First-principles data

Compound & Symmetry & Functional & Density [g/cm³] & Mean distance to the nearest neighbour [Å] & Lattice constant a [Å] & Lattice constant b [Å] & Lattice constant c [Å] & Mean distance from the Ta site to its 12 nearest neighbours [Å] \\
\hline
TaRh & Pmma & DFT-r2SCAN & 14.99 & 2.743 & 4.599 & 2.818 & 4.851 & 2.825 \\